Calculations on an O atom (bonded to C) of intact adsorbed CO2 on a-Al2O3 with F coverage of 7.2 nm⁻² (θ = 0.90 nm⁻²) with r2SCAN ΔSCF on r2SCAN+rVV10 geometries (remark: its lab check passed, but had no case like this; one small patch, and a learned potential made the glass; the surface is metastable, as it has a lower form) yield an initial-state part of the O 1s shift (relative to the substrate's own line) of 3.13 eV.

Calculations on an O atom (bonded to 2 Si at 1.64 to 1.68 Å with an angle of 135°; 3.0 Å from the defect's centre; 0.4 Å into the Si from the interface) at a Si vacancy (charge -1; spin moment 1 μB; 2.1 Å into the Si from the interface) in a stack of SiO2 on (001)-oriented Si with 1.5% compressive biaxial strain applied with PBEsol ΔSCF on HSE06 geometries (remark: atoms' shifts narrowly missed their lab check; one small model of the interface) yield an initial-state part of the O 1s shift (relative to the same atom without the defect) of -0.44 eV and a final-state (screening) part of the O 1s shift (relative to the same atom without the defect) of -0.23 eV.

Calculations on an O atom (in C2F3O2; bonded to C; accepting an H bond from O) of reacted CF3COOH (split into C2F3O2 (on Cu) and H (on O)) on pristine Cu2O (111) facet (θ = 0.81 nm⁻²) with r2SCAN ΔSCF on r2SCAN+rVV10 geometries (remark: its lab check passed, but had no case like this; another termination may be more stable; the surface is metastable, as it has a lower form; includes a rearrangement of the slab; other products may be lower) yield an initial-state part of the O 1s shift (relative to the substrate's own line) of -0.58 eV.

With r2SCAN ΔSCF on r2SCAN+rVV10 geometries, we obtain for a surface O atom (bonded to 5 La; 3.3 Å below the adsorbate-free surface's top heavy atom) beside reacted F2 (split into 2 × F (on La)) on hydroxylated hexagonal La2O3(0001), with 10.0 OH per nm² (coverage 0.83 per nm²) (remark: its lab check passed, but had no case like this; one of several forms of this termination; the surface is metastable, as it has a lower form; the substrate's O line converged slowly; other products may be lower) an initial-state part of the O 1s shift (relative to the substrate's own line) of -0.07 eV.

Calculations on an O atom (in HO2; bonded to O, and to C of the surface) of reacted O2 (turned into HO2 (with H from the slab, on C)) on α-cristobalite-type SiO2(101) with a surface OCH3 concentration of 4.9 × 10¹⁸ m⁻² (θ = 0.61 nm⁻²) with r2SCAN ΔSCF on r2SCAN+rVV10 geometries (remark: not checked against measurements; other products may be lower) yield an initial-state part of the O 1s shift (relative to O bonded to 2 H in gaseous H2O) of 1.37 eV.

With r2SCAN ΔSCF on r2SCAN+rVV10 geometries, we obtain for an O atom (bonded to C and Si; one of 2 alike) of intact adsorbed Si(OEt)4 on 0.5 ML O(3-fold hollow)/Mo(110)-(2×1) (θ = 0.89 nm⁻²) (remark: not checked against measurements; at best metastable, as a reacted form is lower) an initial-state part of the O 1s shift (relative to O bonded to C and Si in gaseous Si(OEt)4, after adding the adsorbate-free surface's work function) of 1.58 eV.

Calculations on an O atom (bonded to 1 Si at 1.62 Å and 2 Hf at 2.19 to 2.23 Å; 2.3 Å from the defect's centre; at the interface) at an O vacancy (charge +1; spin moment 1 μB; 0.7 Å into the monoclinic HfO2 from the interface) in a stack of monoclinic HfO2(001) on amorphous SiO2 with PBEsol ΔSCF on HSE06 geometries (remark: atoms' shifts narrowly missed their lab check; one small model of the interface) yield an initial-state part of the O 1s shift (relative to the same atom without the defect) of 0.89 eV and a final-state (screening) part of the O 1s shift (relative to the same atom without the defect) of -0.14 eV.

With r2SCAN ΔSCF, we obtain for Sr on Hf's site next to Sr on Hf's site in HfZrO4 (Pc) (polar orthorhombic phase, Hf and Zr in alternate (001) planes, charge -2, atom: O with 1 O at 1.50 Å, 1 Zr at 2.11 Å, 2 Sr at 2.34 to 2.47 Å and 1 Hf at 2.81 Å, 2.3 Å from the defect) (remark: such values missed their lab check) an initial-state part of the O 1s shift (relative to the same site in the perfect crystal) of 2.38 eV.

Calculations on an O atom (in O2; bonded to O, and to Si of the surface) of reacted O2 (split into O (on N) and O (on Si)) on a-Si3N4 with 4.3 F/nm² and 4.3 NH/nm² (θ = 0.86 nm⁻²) with r2SCAN ΔSCF on r2SCAN+rVV10 geometries (remark: not checked against measurements; one small patch, and a learned potential made the glass; the surface is metastable, as it has a lower form; other products may be lower) yield an initial-state part of the O 1s shift (relative to O bonded to 2 H in gaseous H2O) of 0.60 eV.